{"compound": "amorphous SiO2 with 4.1 Si-CH3 groups/nm²", "system": "C atom (in C5H8O2; bonded to 3 H and C; one of 2 alike) of reacted acetylacetone (enol) (turned into C6H11O2 (with CH3 from the slab, on Si)), at a coverage of 0.69/nm²", "method": "r2SCAN+rVV10", "remark": "one small patch, and a learned potential made the glass; other products may be lower", "bond length C-H [Å]": 1.09, "bond length C-C [Å]": 1.50, "height above the adsorbate-free surface's top heavy atom [Å]": 3.4}